Relaxed structures from a DFT study of Ga on Si's site near the interface of SiO2 on the polar faces of Al0.25Ga0.75N

They can include metastable forms and reference structures, such as a clean host or a free molecule. Learned potentials proposed many of the starting structures, and made any amorphous part.

A periodic cell (Al40Ga119H12N150O146Si65, net moment 1 μB), relaxed in HSE06:
532
Lattice="11.0371 11.4701 0 -11.9201 11.4701 0 0.8757 -0.6175 24.9292" pbc="T T T"
N -2.968 7.165 0.473
N -3.433 18.645 0.49
N 1.859 20.3 0.454
N -6.855 11.054 0.593
N -2.076 4.139 0.71
N 0.174 6.412 0.734
N -6.053 7.922 0.687
N 4.631 11.05 0.672
N -2.506 15.613 0.678
N 2.854 17.177 0.733
N -0.277 17.903 0.717
N 3.305 5.679 0.787
N 5.424 7.913 0.755
N -0.674 9.547 0.832
N -3.689 10.302 0.846
N 0.609 14.841 0.833
N -5.675 16.351 0.77
N 5.803 16.356 0.755
N 1.041 3.372 0.881
N 7.781 10.31 0.885
N -10.039 11.873 0.887
N 1.47 11.858 0.877
N -1.51 12.585 0.906
N -4.68 13.359 0.865
N 6.787 13.368 0.898
N -1.166 21.022 0.859
N -1.11 1.118 0.955
N -7.77 14.136 0.972
N 3.706 14.147 0.991
N 2.369 8.752 1.077
Ga -1.161 7.699 1.233
Ga -7.379 9.288 1.217
Ga -1.623 19.17 1.239
Ga -3.444 5.404 1.253
Ga -4.248 8.491 1.298
Ga 7.235 8.496 1.343
Al -10.425 10.053 1.291
Al 1.072 10.066 1.341
Ga -5.119 11.538 1.348
Ga -8.173 12.296 1.332
Ga -0.753 16.149 1.335
Ga -3.878 16.862 1.253
Ga 1.483 18.494 1.276
Ga -0.327 4.674 1.362
Al 5.031 6.149 1.433
Ga 1.902 6.913 1.415
Ga 4.184 9.306 1.387
Al -1.968 10.833 1.402
Ga 6.362 11.557 1.395
Ga 3.313 12.305 1.378
Al 0.184 13.099 1.446
Ga -2.88 13.838 1.386
Ga 8.571 13.852 1.433
Ga 2.358 15.43 1.437
Al 4.582 17.635 1.379
Al 0.589 1.637 1.48
Ga 2.799 3.925 1.462
Al 9.488 10.841 1.459
Ga -5.994 14.62 1.512
Ga 5.476 14.639 1.517
N -3.437 5.444 3.246
N -1.195 7.712 3.22
N -7.366 9.218 3.22
N -3.874 16.908 3.244
N -1.64 19.18 3.217
N 0.666 21.443 3.208
N 0.631 1.632 3.34
N -0.306 4.676 3.308
N 5.015 6.204 3.324
N -4.312 8.474 3.25
N 7.171 8.47 3.287
N 1.098 9.989 3.269
N -2.024 10.783 3.286
N 9.451 10.783 3.33
N -5.14 11.548 3.298
N 6.345 11.555 3.341
N -8.188 12.31 3.3
N 3.295 12.318 3.337
N 0.2 13.108 3.314
N -2.932 13.861 3.333
N -0.741 16.15 3.279
N 4.57 17.683 3.28
N 1.536 18.478 3.26
N 2.819 3.975 3.39
N 1.97 6.966 3.371
N 4.15 9.224 3.35
N 8.539 13.867 3.372
N -5.998 14.661 3.422
N 5.476 14.673 3.43
N 2.372 15.463 3.369
Ga -2.086 4.203 3.937
Ga 0.147 6.462 3.921
Ga -2.96 7.217 3.894
Al -6.048 7.982 3.862
Al 5.45 7.966 3.929
Al 2.389 8.748 3.921
Ga -0.699 9.493 3.877
Ga -3.807 10.265 3.901
Ga 7.67 10.265 3.94
Ga -6.895 11.007 3.92
Ga -9.965 11.786 3.887
Ga 1.512 11.799 3.91
Ga -1.583 12.579 3.914
Ga 9.888 12.584 3.944
Ga 0.595 14.898 3.945
Ga -2.517 15.664 3.918
Al -5.584 16.428 3.937
Al 5.885 16.445 3.925
Al 2.826 17.216 3.911
Ga -0.269 17.941 3.874
Ga -3.392 18.676 3.907
Al 1.95 20.222 3.885
Ga -1.13 20.959 3.87
Ga 1.034 3.423 3.966
Al 3.278 5.717 3.966
Ga 4.593 11.03 3.98
Ga -4.693 13.328 3.964
Ga 6.776 13.343 3.989
Ga -7.784 14.105 3.962
Ga 3.688 14.127 3.964
N -2.952 7.243 5.848
N -6.058 8.023 5.774
N 5.433 8.008 5.823
N 2.409 8.731 5.844
N -0.705 9.505 5.821
N -9.976 11.803 5.831
N 1.501 11.81 5.847
N -5.582 16.43 5.828
N 5.889 16.444 5.819
N 2.797 17.225 5.812
N -0.248 17.915 5.848
N 1.969 20.204 5.811
N -1.137 20.974 5.817
N 1 3.436 5.894
N -2.034 4.21 5.882
N 3.248 5.738 5.854
N 0.18 6.443 5.882
N -3.848 10.303 5.862
N 7.631 10.301 5.893
N -6.873 11 5.884
N 4.607 11.01 5.928
N -1.593 12.574 5.852
N 9.884 12.576 5.876
N -4.718 13.3 5.899
N 6.756 13.307 5.921
N -7.796 14.107 5.898
N 3.678 14.12 5.9
N 0.558 14.909 5.875
N -2.47 15.675 5.865
N -3.386 18.706 5.857
Al 1.932 6.97 6.435
Al -7.33 9.248 6.448
Ga -2.045 10.777 6.446
Ga -2.928 13.858 6.449
Al -0.731 16.161 6.45
Al 1.492 18.449 6.421
Ga 0.623 1.614 6.481
Ga 2.787 3.942 6.473
Al -0.294 4.686 6.469
Ga -3.395 5.463 6.519
Ga 5.027 6.23 6.527
Ga -1.178 7.741 6.471
Ga -4.299 8.505 6.49
Ga 7.191 8.497 6.516
Al 4.152 9.246 6.466
Ga 1.055 10.027 6.46
Ga 9.442 10.774 6.455
Al -5.146 11.549 6.477
Al 6.336 11.555 6.502
Ga -8.214 12.299 6.483
Ga 3.26 12.313 6.494
Ga 0.175 13.091 6.474
Ga 8.548 13.864 6.465
Ga -6.012 14.645 6.492
Ga 5.462 14.66 6.492
Ga 2.34 15.43 6.453
Ga -3.828 16.922 6.52
Ga 4.574 17.717 6.498
Ga -1.606 19.206 6.462
Ga 0.622 21.495 6.458
N -0.293 4.66 8.348
N 1.933 6.951 8.335
N -0.734 16.135 8.333
N 1.492 18.431 8.324
N 0.656 1.573 8.422
N 2.813 3.91 8.402
N -1.202 7.771 8.412
N -7.296 9.228 8.361
N 4.186 9.226 8.374
N -10.406 10.09 8.423
N 1.066 10.09 8.419
N -2.038 10.765 8.381
N 9.449 10.763 8.388
N -5.155 11.573 8.373
N 6.327 11.576 8.392
N -8.243 12.349 8.435
N 3.231 12.354 8.443
N 0.206 13.048 8.414
N -2.937 13.851 8.368
N 8.543 13.853 8.381
N -6.049 14.693 8.445
N 5.428 14.701 8.443
N 2.367 15.392 8.385
N -1.635 19.237 8.407
N -3.44 5.444 8.469
N 5.069 6.238 8.511
N -4.343 8.481 8.455
N 7.145 8.476 8.473
N -3.879 16.907 8.471
N 4.621 17.718 8.49
Ga 0.117 6.459 8.936
Ga 2.384 8.757 8.903
Al -7.798 14.14 8.94
Al 3.675 14.151 8.927
Ga -0.318 17.928 8.936
Ga 1.947 20.229 8.915
Ga 1.035 3.386 9.043
Ga -2.061 4.164 9.021
Ga 3.282 5.677 9.032
Ga -3.817 10.279 8.996
Ga 7.669 10.279 8.999
Ga -6.912 11.036 9.02
Ga 4.565 11.038 9.017
Al -9.959 11.835 9.047
Al 1.509 11.834 9.04
Ga -1.61 12.568 8.969
Ga 9.874 12.569 8.973
Ga -4.705 13.374 9.015
Ga 6.772 13.382 9.017
Ga 0.592 14.859 9.033
Ga -2.498 15.629 9.014
Ga 2.839 17.154 9.026
Ga -2.964 7.241 9.102
Al -6.052 8.007 9.146
Ga -0.699 9.537 9.077
Al -5.593 16.415 9.142
Al 5.881 16.427 9.131
Ga -3.396 18.701 9.104
Ga -1.135 21.003 9.076
Al 5.43 8.003 9.153
N 2.362 8.684 10.827
N -7.833 14.194 10.774
N 3.64 14.201 10.758
N -2.046 4.108 10.931
N 0.154 6.489 10.856
N -3.782 10.291 10.912
N 7.701 10.292 10.911
N -1.622 12.584 10.87
N 9.862 12.588 10.875
N -2.484 15.572 10.923
N -0.282 17.954 10.859
N 1.921 20.158 10.854
N 0.991 3.313 10.986
N 3.206 5.723 11.012
N -2.944 7.247 11.038
N -6.945 11.021 11.006
N 4.527 11.025 11.008
N -9.926 11.857 10.998
N 1.54 11.852 10.985
N -4.662 13.383 10.962
N 6.814 13.389 10.96
N 0.55 14.777 10.976
N 2.764 17.194 11.007
N -3.377 18.705 11.041
Al 1.877 6.954 11.149
N -6.134 8.08 11.137
N 5.347 8.08 11.139
N -0.649 9.58 11.071
N -5.605 16.401 11.104
N 5.871 16.412 11.089
N -1.088 21.047 11.074
Al 1.437 18.422 11.168
Ga 3.344 12.47 11.442
Ga -0.282 4.679 11.523
Ga -2.044 10.83 11.536
Ga 9.439 10.832 11.533
Ga -5.125 11.582 11.506
Ga 6.353 11.586 11.493
Ga -8.114 12.467 11.489
Al 0.104 13.006 11.547
Al -2.896 13.837 11.543
Al 8.58 13.84 11.542
Ga -0.721 16.14 11.519
Al 0.551 1.543 11.552
Ga 2.751 3.894 11.643
Al 3.937 9.331 11.629
Ga 1.179 10.04 11.573
Ga -10.3 10.05 11.561
Ga -6.096 14.548 11.567
Ga 5.38 14.564 11.551
Ga 2.307 15.362 11.64
Ga -3.32 5.413 11.654
Ga -1.146 7.74 11.73
Ga -4.26 8.543 11.677
Ga 7.226 8.538 11.664
Al -7.532 9.335 11.654
Ga -3.756 16.873 11.66
Ga -1.583 19.205 11.736
Ga 4.97 6.221 11.799
Ga 4.528 17.692 11.797
O -6.837 13.453 13.016
O 4.646 13.537 13.007
O -8.776 9.735 13.114
O 2.606 9.715 13.064
O 0.239 0.966 13.17
H 2.808 3.798 13.166
O -0.106 5.189 13.249
H -0.946 7.864 13.249
O -0.211 12.417 13.162
O -2.605 13.608 13.233
O 8.865 13.607 13.232
H 2.357 15.257 13.163
O -4.994 11.402 13.275
O 6.507 11.382 13.255
O -0.544 16.612 13.255
H -1.366 19.315 13.253
O -2.795 5.291 13.371
O -3.962 8.924 13.444
O 7.573 8.908 13.422
O -3.229 16.715 13.375
O 4.947 6.103 13.629
O 4.506 17.545 13.627
O -2.405 11.046 13.708
O 9.098 11.049 13.708
Si -1.625 12.553 13.94
Si 9.858 12.568 13.941
Si -3.989 10.417 14.023
Si 7.525 10.401 13.996
Si -1.407 5.28 14.179
Si -1.843 16.702 14.187
Si -6.72 13.749 14.623
Si 4.773 13.834 14.603
O 3.265 7.753 14.695
Si -8.476 9.286 14.698
Si 2.958 9.326 14.65
O 2.804 19.174 14.668
O 4.335 10.149 14.768
O -5.551 14.892 14.763
O 5.921 14.993 14.756
Si 4.117 6.395 14.977
O -7.092 10.045 14.958
Si 3.67 17.832 14.972
O -8.199 14.198 15.094
O -1.323 4.031 15.192
O 2.988 5.25 15.243
O -1.408 6.587 15.171
O 3.297 14.205 15.153
O -1.758 15.47 15.222
O 2.529 16.698 15.231
O -1.842 18.013 15.172
O 5.268 12.568 15.441
O -0.854 1.487 15.472
O -4.56 10.495 15.544
O 6.907 10.461 15.498
O -6.323 12.498 15.549
O -1.299 12.925 15.475
O 1.151 3.258 15.639
O 1.808 9.621 15.748
Si 5.375 10.99 15.684
O 0.709 14.687 15.694
Si 2.686 3.753 15.786
O -9.601 9.571 15.826
Si 2.235 15.222 15.825
O -3.753 5.638 15.893
Si -6.099 10.937 15.865
O -4.193 17.062 15.881
Si -0.411 2.985 15.976
Si -0.86 14.412 16.008
Si -4.82 15.55 16.061
Si 6.671 15.594 16.066
O -6.473 6.566 16.349
O 5.023 6.585 16.345
Si -2.555 6.706 16.285
Si -3 18.137 16.274
O -2.881 8.294 16.527
O 8.618 8.266 16.491
O -0.669 9.782 16.567
O -1.011 21.107 16.618
O -3.802 14.49 16.732
O 7.701 14.528 16.711
Si 0.844 9.414 17.058
O -6.018 15.738 17.137
O 4.829 10.715 17.153
O 5.486 15.747 17.164
Si 0.506 20.868 17.159
Si 9.457 9.393 17.313
Si -2.071 9.453 17.334
O 2.986 3.731 17.352
O -6.547 10.621 17.376
O 2.512 15.278 17.394
O -0.843 3.113 17.541
O 0.814 7.879 17.648
O 8.625 10.765 17.556
O -1.319 14.511 17.571
Si 5.542 5.752 17.669
O -2.043 6.204 17.735
O -2.979 10.76 17.654
Si 5.115 17.232 17.683
O -2.503 17.658 17.738
O 0.613 19.416 17.916
Si -2.396 3.005 18.041
Si -2.875 14.439 18.07
O -10.098 10.542 18.242
O 1.343 10.465 18.209
O -4.594 6.287 18.504
O 6.867 6.265 18.5
Si 3.052 4.595 18.693
O 4.325 5.602 18.712
Si 4.921 11.175 18.68
O 3.916 17.093 18.749
O 1.723 5.52 18.791
O -1.594 8.986 18.814
O 8.498 13.082 18.819
Si 2.641 16.088 18.762
O -2.084 20.392 18.819
Si -3.076 5.793 18.912
Si -6.576 11.056 18.931
Si 8.029 11.55 18.863
O -3.08 13.075 18.885
Si -3.537 17.249 18.914
O -2.903 4.182 19.047
Si 1.252 7.058 19.006
Si -3.496 11.531 19.001
O 6.447 11.522 18.981
O 4.061 12.521 18.954
O 1.34 17.026 18.98
O -7.483 12.394 19.112
O -3.363 15.641 19.055
O -5.063 11.44 19.273
Si 0.9 18.551 19.282
O 2.552 7.889 19.444
O 4.431 9.856 19.454
Si 1.249 11.024 19.747
O 3.264 3.443 19.8
O -7.09 9.77 19.796
Si -10.298 11.089 19.768
O 2.847 14.907 19.832
O 2.047 1.162 19.98
O 1.72 12.554 19.96
Si 3.151 13.335 20.032
O 2.136 19.282 20.021
O 0.079 6.931 20.149
Si -8.407 13.341 20.072
Si -1.523 9.864 20.181
Si 9.878 9.853 20.152
O 8.581 10.796 20.189
O -0.273 10.872 20.232
O 11.124 10.871 20.18
O -2.586 6.512 20.264
Si 3.322 9.039 20.27
O -2.815 10.811 20.283
O -3.06 17.965 20.273
O -0.39 18.401 20.277
Si -8.256 9.116 20.719
O 2.174 10.111 20.709
O -9.408 10.244 20.817
Si -1.284 7.13 21.009
Si -1.796 18.616 21.045
O -1.445 8.715 21.293
O -1.979 20.207 21.299
O 3.971 13.346 21.419
O 3.959 8.323 21.529
O -7.639 13.385 21.493
O 5.318 11.198 22.142
O -6.137 11.263 22.112
O -7.86 8.675 22.239
O -1.389 6.45 22.515
Si -6.73 12.662 22.593
Si 4.827 12.653 22.581
O -1.895 17.96 22.556
Ga 2.961 8.081 22.955
O 1.427 7.23 23.133
O 5.411 4.437 23.244
O -5.356 8.637 23.173
O 0.008 4.228 23.313
O 6.035 8.648 23.254
O 6.049 13.425 23.327
O 4.908 15.651 23.251
O -0.466 15.802 23.273
O 1.116 18.784 23.259
O -1.313 1.897 23.419
O -2.684 4.126 23.418
O 2.765 4.662 23.411
O -4.087 6.244 23.391
O 7.341 6.28 23.446
O 1.185 11.915 23.379
O -1.568 13.378 23.372
O -5.59 13.507 23.374
O -3.142 15.508 23.386
O 2.315 16.164 23.365
O 1.524 0.864 23.535
Ga -5.472 10.378 23.526
Si -2.519 6.72 23.649
O -2.771 8.306 23.564
O 8.656 8.349 23.592
O -1.153 10.304 23.645
Ga 5.967 10.39 23.601
O -3.723 10.893 23.586
O 7.72 10.907 23.641
O 4.236 18.075 23.55
Si 2.258 19.85 23.562
Ga 1.177 5.544 23.679
O 4.499 6.746 23.706
O -9.477 9.858 23.7
O 10.304 10.339 23.654
O -7.825 12.137 23.738
Ga -4.913 15.231 23.743
Ga 6.584 15.188 23.727
Ga 0.76 17.046 23.69
Si -3.011 18.243 23.691
Si -1.274 3.442 23.825
Si -5.327 7.23 23.84
O 2.775 9.674 23.845
O 3.706 12.258 23.755
Si -1.687 14.917 23.788
Ga -0.219 0.579 23.904
Si 4.174 5.112 23.933
Si 6.094 7.255 23.925
Ga -0.549 11.99 23.852
Si 3.767 16.541 23.862
Si -2.626 9.829 24.006
Si 8.832 9.863 24.046
Si 2.468 11.245 24.032
Si -9.219 11.41 24.06
H 0.18 8.987 24.738
H 1.543 14.241 24.74
H 1.946 2.745 24.787
H -3.845 12.71 24.771
H 7.627 12.713 24.803
H -0.348 20.508 24.77
H 4.636 13.534 24.905
H -6.795 13.555 24.888
